First-principles data

SevenNet-0 (machine-learned potential) run on MgZrRuRh intermetallic in #216 finished: bulk modulus = 158 GPa
PET-OMAD-S (machine-learned potential) run on Cu4Zn2Si2Te7Se in P1 finished: bulk modulus = 58 GPa
PBEsol run on HgZn3SeTe3 in R3m finished: bulk modulus = 50 GPa
PBEsol run on AlGa4N3As2 in P1 finished: bulk modulus = 121 GPa
PBEsol run on CsKO8Br2 in #166 finished: bulk modulus = 14 GPa
SevenNet-0 (machine-learned potential) run on Ba2MnSi3 in Fmmm finished: bulk modulus = 44 GPa
PBEsol run on PbCdSn2Se4 (lead cadmium tin selenide) in #12 finished: bulk modulus = 57 GPa
PBEsol run on ScAuIn intermetallic in #189 finished: bulk modulus = 106 GPa